DFT results

Task: estimate the RPBE result for Cu-doped Σ3 (111)[1-10] symmetric tilt grain boundary in bcc W (0.70 nm² per solute atom) (remark: the same calculation in r2SCAN missed its lab check).
Answer: E_seg at the most favorable segregation site, relative to a substitutional site in bulk W (negative if bound) -1.15 eV